Calculated properties

## Br/Ge3/CN stack at −1.5% strain and 1.9E13 electrons/cm²
r2SCAN results
Stark shift of the band gap: 13 meV
t_CET: 1.42 nm

## ThSiSe in I4/mmm
r2SCAN results
calculated density: 7.92 g/cm^3
energy above the lowest-energy combination of other phases: -19 meV per atom
atomisation energy per atom: 5.73 eV atom⁻¹
DOS(EF): 0.13 per eV per atom
lab value: ThSiSe (tetragonal, P4/nmm): density = 7.96 g/cm³ (directly measured density)

## MgHfN2 in R-3m
r²SCAN+rVV10 results
calculated density: 8.60 g/cm^3
atomisation energy per atom: 6.25 eV atom⁻¹

## monoclinic Pb3O2I2 in No. 12
r²SCAN+rVV10 results
calculated minimum direct energy gap: 2.13 eV

## Cs2SnF4 in I4mm
r²SCAN+rVV10 results
volume: 24 Å3/atom

## MoReP in Pnma
r2SCAN results
calculated density: 12.38 g/cm^3
energy above the lowest-energy combination of other phases: 197 meV per atom
atomisation energy per atom: 5.74 eV atom⁻¹
DOS(EF): 0.70 per eV per atom

## ZrO2: monoclinic ZrO2 with 2 Al and 1 O added, and 2 Zr removed, in charge state −1, structure 4ced53
PBEsol results
E − E_initial: -1.02 eV

## GaSnO3Cl in R-3
r²SCAN+rVV10 results
enthalpy of formation: -1.8 eV atom⁻¹